Calculated properties

crystal	space group	system	functional	remark	result
tetragonal Zr$_{2}$PdNi$_{3}$In$_{2}$	P$\bar{4}$m2	-	r2SCAN	-	mean density of states in a window of roughly ±0.2 eV centred on E$_{F}$ 0.716 states/eV per atom
InGa2B2As5	R3m	on the lattice of InGa2B2P5	r2SCAN+D3(BJ)	-	mean density of states in a window of roughly ±0.2 eV centred on E$_{F}$ 0.068 states/eV per atom
MgZrAuAg	F-43m	-	LDA (VWN)+SOC	-	mean density of states in a window of roughly ±0.2 eV centred on E$_{F}$ 0.486 states/eV per atom; ⟨v$_{F}$⟩ 4.606 10⁵ m/s
tetragonal ordered MgSn$_{0.5}$Si$_{0.5}$N$_{2}$	I$\bar{4}$2m	pressurized to 10 GPa	PBEsol	-	volume per atom 11 Å^3/atom
orthorhombic Sc$_{2}$TiSe$_{4}$	Cmmm	-	PET-OMat-S (machine-learned potential)	without LO-TO splitting	ω$_{max}$(Γ) 266 cm-1
Li3AgBr3I	Cm	-	PBEsol	doubtful	direction-averaged hole mass m$_{h}$ (harmonic mean) 1.739 mₑ
tetragonal Rh$_{5}$Cu	P4/mmm	-	PBEsol	-	volume per atom 13 Å^3/atom
rhombohedral ordered SnS$_{0.4}$Se$_{0.4}$Te$_{0.2}$	R3m	biaxially strained by +2.4% in the (10$\bar{1}$0) plane	r2SCAN	-	volume per atom 29 Å^3/atom
cubic LiZrRhGe	F$\bar{4}$3m	-	PBEsol	-	lowest zone-center optical phonon frequency (negative if imaginary) 178.7 cm-1; mean high-frequency relative permittivity 17.80; mean κ$_{lat}$ (T = 300 K) 16.49 W/(m·K); orientation-averaged phonon thermal conductivity at 300 K for isotopically pure material 17.98 W/(m·K); long-wavelength refractive index n$_{∞}$ averaged over polarisation directions 4.218; optical anisotropy Δn (n$_{e}$ − n$_{o}$) 0.000
orthorhombic BaLu$_{2}$O$_{4}$	Cmcm	-	MACE-MPA-0 (machine-learned potential)	-	formation energy -3.5 eV atom⁻¹
CaCu2SiO4	I-42m	-	optB88-vdW	-	electron effective mass 0.41 mₑ
tetragonal V$_{2}$ZnCu	P4mm	-	WC	-	mean density of states in a window of roughly ±0.2 eV centred on E$_{F}$ 0.995 states/eV per atom; ⟨v$_{F}$⟩ 3.214 10⁵ m/s
tetragonal ordered Ba$_{0.5}$Sr$_{0.5}$In$_{0.25}$Ga$_{0.75}$Al	I4mm	-	PET-OMat-S (machine-learned potential)	-	lowest zone-center optical phonon frequency (negative if imaginary) 57.07 cm-1
Mg2NbPd3	P4/mmm	-	vdW-DF	-	formation energy -0.6 eV atom⁻¹
monoclinic Na$_{2}$AsInTe$_{4}$	P2/m	-	HSE06	-	calculated E$_{gap}$ 0.6 eV
trigonal In$_{5}$GaN$_{6}$	P31m	-	PBEsol	without LO-TO splitting	ω$_{max}$(Γ) 606 cm-1